Density: theory against experiment

TlBC4N4 (I41/a)
- experiment: 2.895 g/cm³ (tetragonal, calculated from X-ray cell)
- calculated, DFT (r2SCAN): 2.98 g/cm³
- calculated, r2SCAN+rVV10: 3.14 g/cm³

NaSi2O4(OH)·H2O (Fdd2)
- experiment: 2.264 g/cm³ (grumantite, from X-ray cell)
- calculated, DFT (r2SCAN): 2.29 g/cm³

AsI3 (R-3)
- experiment: 4.63 g/cm³ (rhombohedral)
- experiment: 4.73 g/cm³ (hexagonal, 298 K)
- experiment: 4.69 g/cm³ (298 K)
- experiment: 4.702 g/cm³ (D0_5, trigonal)
- calculated, r2SCAN+rVV10: 5.01 g/cm³
- calculated, r2SCAN+D3(BJ): 4.904 g/cm³
- calculated, rev-vdW-DF2: 5.13 g/cm³
- calculated, PBE+D3(BJ): 5.225 g/cm³
- calculated, HSE06+D3: 5.3 g/cm³

alpha-Dy2S3
- experiment: 6.5 g/cm³ (type A)
- calculated, DFT (PBE): 6.47 g/cm³
- calculated, HSE06+D3: 6.86 g/cm³
- calculated, r2SCAN+rVV10: 6.58 g/cm³
- calculated, DFT (r2SCAN): 6.52 g/cm³

dwornikite (NiSO4·H2O)
- experiment: 3.357 g/cm³ (monoclinic, 293 K, X-ray density, powder X-ray diffraction)
- calculated, r2SCAN+rVV10: 3.43 g/cm³
- calculated, r2SCAN+U: 3.34 g/cm³
- calculated, r2SCAN+U+rVV10: 3.41 g/cm³
- calculated, DFT (PBE): 3.236 g/cm³

alluaudite-type NaMnFe2(PO4)3
- experiment: 3.62 g/cm³ (alluaudite, calculated from X-ray cell)
- calculated, r2SCAN+U: 3.58 g/cm³

carobbiite (KF)
- experiment: 2.48 g/cm³ (cubic, 298 K)
- experiment: 2.49 g/cm³ (B1)
- experiment: 2.5 g/cm³ (given as relative density)
- calculated, DFT (r2SCAN): 2.57 g/cm³
- calculated, DFT (PBEsol): 2.583 g/cm³
- calculated, DFT (LDA): 2.815 g/cm³
- calculated, DFT (PBE): 2.422 g/cm³
- calculated, hybrid DFT (HSE06): 2.49 g/cm³

pyrochlore Yb2Ti2O7
- experiment: 7310 kg/m³, or 7.31 g/cm³
- calculated, DFT (r2SCAN): 7.32 g/cm³
- calculated, DFT (PBEsol): 7.481 g/cm³

K2Pd(OH)6 (R-3)
- experiment: 3.18 g/cm³ (X-ray density, X-ray diffraction)
- calculated, DFT (r2SCAN): 3.2 g/cm³
- calculated, r2SCAN+rVV10: 3.28 g/cm³

NaSO2 (P2/c)
- experiment: 2.37 g/cm³
- calculated, DFT (r2SCAN): 2.44 g/cm³
- calculated, r2SCAN+rVV10: 2.53 g/cm³
- calculated, DFT (PBEsol): 2.396 g/cm³

dhcp La (P63/mmc)
- experiment: 6.15 g/cm³ (hexagonal)
- experiment: 6.17 g/cm³ (hcp)
- experiment: 6.19 g/cm³ (α, hexagonal, 293 K)
- calculated, DFT (r2SCAN): 6.19 g/cm³
- calculated, r2SCAN+rVV10: 6.4 g/cm³
- calculated, DFT (PBEsol): 6.739 g/cm³
- calculated, DFT (PBE): 6.169 g/cm³

rock-salt MnO (Fm-3m)
- experiment: 5.39 g/cm³ (single crystal, 298 K)
- experiment: 5.37 g/cm³ (296 K)
- calculated, hybrid DFT (HSE06): 5.43 g/cm³
- calculated, r2SCAN+U: 5.38 g/cm³
- calculated, r2SCAN+U+rVV10: 5.43 g/cm³
- calculated, PBE0: 5.42 g/cm³
- calculated, DFT (r2SCAN): 5.48 g/cm³